r2SCAN+U predicts that monoclinic Na2CoSiO4 has a net magnetization of 0.00 μ_B/atom.

r2SCAN+rVV10 gives orthorhombic CsTa5Te10 [Amm2] (remark: the magnetic order is undecided) a net magnetization of 0.00 μ_B/atom.

r2SCAN+rVV10 predicts that triclinic Ca2Bi10O17 [P1] has a net magnetization of 0.00 μ_B/atom.

DFT (r2SCAN) gives orthorhombic InAs3O9 [Pna2_1] a net magnetization of 0.00 μ_B/atom.

DFT (r2SCAN) gives tetragonal K2HgTe [P4/mmm] a net magnetization of 0.00 μ_B/atom.

DFT (r2SCAN) predicts that orthorhombic Cr5Si2B6 [Amm2] has a net magnetization of 0.00 μ_B/atom.

r2SCAN+U predicts that orthorhombic Ni3O4 [Cmmm] has a net magnetization of 0.00 μ_B/atom.

r2SCAN+rVV10 gives monoclinic CdBeSe2 [Cc] a net magnetization of 0.00 μ_B/atom.

DFT (r2SCAN) gives tetragonal Co5Al4Si [P4/mmm] (remark: the magnetic order is undecided) a net magnetization of 0.17 μ_B/atom.

HSE06+D3 gives MgCdGe2N4 [P21] a net magnetization of 0.00 μ_B/atom.

r2SCAN+rVV10 predicts that orthorhombic Ca3Sn2O7 [Cmc2_1] has a net magnetization of 0.00 μ_B/atom.

HSEsol predicts that orthorhombic KSrBiMoO6 [Pna2_1] has a net magnetization of 0.00 μ_B/atom.

DFT (r2SCAN) gives monoclinic In2AlI5 [C2/m] a net magnetization of 0.00 μ_B/atom.

hybrid DFT (HSE06) predicts that tetragonal SnSiO4 [I4_1/amd] has a net magnetization of 0.00 μ_B/atom.

DFT (r2SCAN) predicts that orthorhombic Ta2NbN3 [Cmcm] has a net magnetization of 0.00 μ_B/atom.

DFT (r2SCAN) predicts that orthorhombic NbPd3Te [Amm2] has a net magnetization of 0.02 μ_B/atom.

DFT (r2SCAN) gives CsTa3W6Si18N36 [P-6m2] a net magnetization of 0.00 μ_B/atom.

DFT (r2SCAN) predicts that triclinic Na3CuNb2Sb2O12 [P-1] has a net magnetization of 0.00 μ_B/atom.

DFT (r2SCAN) predicts that Li3Fe4Ir8Si [Pm-3m] has a net magnetization of 0.99 μ_B/atom.

DFT (r2SCAN) gives hexagonal Ti3MoC4 [P6_3/mmc] a net magnetization of 0.00 μ_B/atom.

DFT (PBEsol) gives Ti10Ga3PbSnC6 [P3m1] a net magnetization of 0.00 μ_B/atom.

HSEsol predicts that BiW2Se3SBr2Cl [C2] has a net magnetization of 0.00 μ_B/atom.

DFT (r2SCAN) predicts that Cs2RbTeF [Imma] has a net magnetization of 0.00 μ_B/atom.

DFT (r2SCAN) gives monoclinic NaMgWN3 [C2/m] a net magnetization of 0.00 μ_B/atom.

DFT (r2SCAN) gives monoclinic La2Ti2Si2O11 [C2/m] a net magnetization of 0.00 μ_B/atom.

hybrid DFT (HSE06) gives hexagonal BeWN2 [P6_3mc] a net magnetization of 0.00 μ_B/atom.

DFT (r2SCAN) predicts that HfGe [P63/mmc] has a net magnetization of 0.00 μ_B/atom.

DFT (r2SCAN) predicts that Ca2LuSbO6 [P21/c] has a net magnetization of 0.00 μ_B/atom.

DFT (r2SCAN) predicts that triclinic Li2Al2TiSi3O12 [P1] has a net magnetization of 0.00 μ_B/atom.

r2SCAN+U+rVV10 gives monoclinic CuZr2O5 [P2_1/c] a net magnetization of 0.00 μ_B/atom.

DFT (r2SCAN) gives rhombohedral CoPt3Cu [R3m] (remark: the magnetic order is undecided) a net magnetization of 0.55 μ_B/atom.

vdW-DF-cx gives orthorhombic BiSbSe3 [Pnma] a net magnetization of 0.00 μ_B/atom.